First-principles data

formula	space group	system	functional	remark	result
gas-phase reaction Ni(acac)2 + HF → NiF(acac) + Hacac	-	acac: acetylacetonato	transition-state theory on ωB97M-V//PBE0-D3(BJ)	not checked against measurements; the saddle lies below the separated products; unsure, as CCSD(T) disagrees; spin-contaminated; a ground state's spin is unsure; the products need a change of spin; the barrier from the reactants' complex may be much higher	log10 of the rate per molecule in s⁻¹ at a co-reactant partial pressure of 100 Pa and 200 °C -0.3; log10 of the rate per molecule in s⁻¹ at a co-reactant partial pressure of 100 Pa and 300 °C 0.3; log10 of the rate per molecule in s⁻¹ at a co-reactant partial pressure of 100 Pa and 400 °C 0.8
hexagonal Zr5Pb3Si	P6_3/mcm, #193	r2SCAN structure	LAK + Boltzmann transport with a constant mean free path	the same calculation in r2SCAN missed its lab check; the mean Hall coefficient's sign depends on the scattering that is assumed	ordinary low-field Hall coefficient RH for B ∥ a at 295 K (negative for electrons) 0.444 ×10⁻¹⁰ m³/C; RH (ordinary, B → 0, B ∥ c, T = 295 K, negative if electron-like) 3.49 ×10⁻¹⁰ m³/C; directional mean of the ordinary Hall coefficient for ωcτ ≪ 1 at 295 K (RH < 0 for electrons) 1.46 ×10⁻¹⁰ m³/C
Si0.5Ge0.5(100) 2×1 with a single H bonded to each dimer atom	-	etch step (*Si)2(*SiH)GeH + HF(g) → (*Si)2GeHF + *SiH2 (HF breaking the Ge-Si dimer bond), at a site where one Ge atom starts bonded to H at 1.54, Si at 2.40, Si at 2.41, Si at 2.44 Å, 1.22 nm² cell	HSE06-D3(BJ)//r²SCAN+rVV10	not checked against measurements; one random arrangement of the alloy	adsorption energy before reaction (negative if bound) -0.14 eV; product energy with respect to the separated reactants -0.28 eV
the gas-phase reaction HfCl4 + Si(OH)(CH3)(OSiH3)2 → Hf(OSi(CH3)(OSiH3)2)Cl3 + HCl	-	second reactant: a molecular model of a silanol beside a methyl; surface modeled: a low-k organosilicate	transition-state theory with Eckart tunneling on ωB97M-V//ωB97X-D3(BJ)	not checked against measurements; another of the model's groups binds in the highest saddle, which may lie too low; overstated, as the saddle lies below the reactants	high-pressure-limit log₁₀(reaction efficiency per collision) at 100 °C -3.1; high-pressure-limit log₁₀(reaction efficiency per collision) at 200 °C -4.0; high-pressure-limit log₁₀(reaction efficiency per collision) at 300 °C -4.5; high-pressure-limit log₁₀(reaction efficiency per collision) at 400 °C -4.9
polar orthorhombic (Pca21) Hf0.5Zr0.5O2	-	(101) film at -2% biaxial strain, one quasi-random Hf16Zr16O64 cell, single domain, axis 1 the long one and 3 along the polarization as counted from fluorite	r2SCAN	not checked against measurements	33 component of the piezoelectric stress tensor e -1.65 C/m²; 31 component of the piezoelectric stress tensor e -1.71 C/m²; 32 component of the piezoelectric stress tensor e -2.00 C/m²; 15 component of the piezoelectric stress tensor e -0.29 C/m²; 24 component of the piezoelectric stress tensor e 0.66 C/m²
Au_4/Ge(100)-p(2×2), clean, asymmetric dimers	-	lowest flat-lying form	r²SCAN+rVV10	the flat form isn't level	shortest Au-Au distance in the cluster 2.62 Å; closest contact with a surface Ge atom 2.41 Å; sum of the Bader charges of the cluster atoms -0.93 e; ms of the cluster (Hirshfeld, net) 0.0 Bohr magnetons; adhesion energy from a single-point free-cluster reference at the supported geometry (positive if bound) 6.78 eV
dissociative electron capture by gaseous GeHF2Cl to give GeHF2 + Cl⁻	-	-	B2GP-PLYP-D3(BJ)//ωB97X-D3(BJ)	not checked against measurements	thermochemical threshold at 0 K 0.58 eV
α-cristobalite SiO2(101) surface with 4.9 single silanol groups per nm²	-	N atom (in C4H14N3Sn; bonded to 2 H and Sn; accepting an H bond from O) of the adsorbed product of the step O-Sn(NMe2)3* + NH3 → O-Sn(NH2)(NMe2)2* + HNMe2 (earlier: Sn(NMe2)4 binds at O-H and loses NMe2 as HNMe2), coverage 0.61 per nm²	r²SCAN on r²SCAN+rVV10 geometries	the product may have lower forms	Q_Bader of N (ground state) -1.34 e; Bader charge on core-ionised N, counting the hole's positive charge -1.27 e; adsorbate Bader electron gain in the core-hole state (overstates charge transfer) 0.15
a-GaZnO (Ga:Zn = 1:5)	-	Zn atom (bonded to 3 O; 3.86 Å from the defect) at an O vacancy holding one H (charge -1; as H on metal; the missing O was bonded to 4 Zn; nearest metals Zn at 1.7 Å, Zn at 2.1 Å, Zn at 2.2 Å, Zn at 2.7 Å and Ga at 3.1 Å)	r2SCAN	not checked against measurements; a learned potential made the glass; it may ionize in a larger cell; metals trap two of the electrons, and in HSE06 such forms are almost never as stable as charge +1; without the cell's charged background, about 0.2 eV higher per unit of positive charge; with the core hole its sign may differ	ΔEB(Zn 1s, initial state) with respect to the pristine-film Zn average 0.58 eV; initial-state Zn 1s core-level binding energy shift relative to the same atom in the defect-free structure -0.45 eV
surface reaction RuHCl(CO)3* + H* → RuCl(CO)3* + H2* on the Al-terminated RuAl(100) surface	-	-	harmonic transition-state theory on RPBE//rev-vdW-DF2	-	log10 of the forward rate constant in s⁻¹ at 200 °C, per site at unit coverages -1.6; log10 of the forward rate constant in s⁻¹ at 300 °C, per site at unit coverages 0.8; log10 of the forward rate constant in s⁻¹ at 400 °C, per site at unit coverages 2.6; log10(k_rev/s⁻¹) at 300 °C, per site at unit coverages 2.3
bare β-Ga2O3(010)	-	reaction Ga* + NbCl5(g) → [1 Nb in Ga's place, with 2 Cl adsorbed]* + GaCl3(g) at a top Ga atom (originally bonded to 3 O), 1.37 nm² cell	r²SCAN+rVV10	not checked against measurements; the surface is metastable, as it has a lower form	reaction energy ΔE of the surface conversion -4.35 eV
CH2CCH2 on Mo(321)	-	-	detailed balance with unit sticking on RPBE//rev-vdW-DF2	the same calculation in rev-vdW-DF2 missed its lab check on binding energies	log₁₀ of the desorption rate coefficient in s⁻¹ at 200 °C -2.4; log₁₀ of the desorption rate coefficient in s⁻¹ at 300 °C 1.1; log₁₀ of the desorption rate coefficient in s⁻¹ at 400 °C 3.6
fifth transition state in the aqueous cleavage of the Si-N bond of Si(NHSiH3)2F-NHSiH3 (a cluster model of silicon nitride) by HF with H3PO4	-	3 further explicit waters, etchant at 1 mol/L, its parts already together, associative path; at this point: Si-N breaks	B3LYP-D4/C-PCM	-	internuclear distance of the scissile Si–N bond to the leaving group 2.924 Å; imaginary-mode frequency νi (magnitude) 130 cm^-1
amorphous phase of InGaZnO4 (3 K/ps quench)	-	Ga atom (bonded to 4 O at 1.83 to 1.86 Å), defect-free, quenched sample 5	LAK on r²SCAN geometries	such values missed their lab check; a learned potential made the glass; the sign means little, as η is near 1	⁷¹Ga quadrupolar coupling constant C_Q -10.3 MHz
clean monoclinic HfO2(001) surface	-	etch step CCl4(g) → CCl3 (near the surface, with no covalent bond to it) + Cl (on 2 Hf), where the CCl3 is held as a cation (CCl4 breaking its C-Cl bond), 1.06 nm² cell	rev-vdW-DF2//r²SCAN+rVV10	not checked against measurements; the surface is metastable, as it has a lower form	Ea from the adsorbed state 0.51 eV; ETS − E_separated reactants 0.01 eV; highest overall barrier between any state and a later state on the energy profile 0.52 eV
molecular N2 interstitial defect in amorphous InZnO (In/Zn = 1/5)	-	at a site beside a void where it rests at charge 0 as an N2 molecule, with N bonded to no metal, and N bonded to In at 2.57 Å, Fermi level at the conduction band minimum, against N2 gas	HSE06 (relaxed in HSE06)	a learned potential made the glass; not checked against measurements; without dispersion; one site in one model	formation energy of the defect in the 0 charge state 1.35 eV
gaseous HfCp2(OH)⁺	-	singlet, cation of: bis(cyclopentadienyl)(hydroxo)hafnium	ωB97X-D3(BJ)	-	min. Hf-C distance (centre to ligand) 2.461 Å; longest Hf–C distance from the central atom to a ligand 2.496 Å; r(Hf-O) 1.909 Å; Cp–Hf–Cp bond angle 133 deg; minimum angle between the Hf–Cp and Hf–O axes 113 deg; max ∠(Cp–Hf–O) 114 deg
surface reaction CH2CHCHC_ads → CHCHCHC_ads + H_ads on Al3Sc(111), Al/Sc termination	-	-	r²SCAN+rVV10//rev-vdW-DF2	the same calculation in rev-vdW-DF2 missed its lab check	energy barrier for the surface reaction from the adsorbed initial state 0.88 eV
monoclinic zirconia	P2_1/c, #14	Li on the Zr site (Li_Zr), net spin 1 μB at charge -2 and 0 μB at charge -3	r2SCAN	one charge is never the lowest (negative U); from an extrapolated curve; such values missed their lab check	ΔE_rel at q = -2, initial geometry q = -3 0.80 eV; mean number of phonons emitted (Huang–Rhys factor) on relaxing in charge state -2 from the charge -3 geometry 18
surface reaction BC(ads) → B(ads) + C(ads) on TaSi2(10-12) with Si termination	-	-	rev-vdW-DF2	not checked against measurements; the surface itself rearranges	reaction energy E_rxn, non-interacting separate adsorbates 0.52 eV
gas-phase reaction [Mg(NH2)2]2 → 2 Mg(NH2)2	-	-	a collision-limit estimate on ωB97M(2)//PBE0-D3(BJ)	not checked against measurements	log₁₀ of the upper-bound high-pressure-limit rate coefficient in s⁻¹ at 200 °C -9.1; log₁₀ of the upper-bound high-pressure-limit rate coefficient in s⁻¹ at 300 °C -4.2; log₁₀ of the upper-bound high-pressure-limit rate coefficient in s⁻¹ at 400 °C -0.8
isolated Cu atom on 2×1-reconstructed Si(100) with each dimer atom capped by one Cl	-	-	HSE06//r²SCAN+rVV10	the same calculation in r2SCAN+rVV10 missed its lab check on barriers; the adatom is metastable, as it's lower once it enters or rearranges the surface; may depend on the cell and k-mesh	lowest hopping diffusion barrier 0.236 eV
beta-Si3N4	P63/m	Ti on Si's site next to interstitial H, charge 0, spin 1/2, about Cs symmetry, nucleus: Ti with 5 N at 1.91 to 2.54 Å and 1 H at 2.32 Å, part of the defect and with the most spin	PBEsol on HSE06 geometries	-	atomic spin population (Voronoi partitioning) 0.780 electrons
hexagonal CaPt5	P6/mmm, #191	-	r2SCAN	not checked against measurements	(ħω_p,a)² 22.3 eV²; c-axis Drude plasma energy squared 33.6 eV²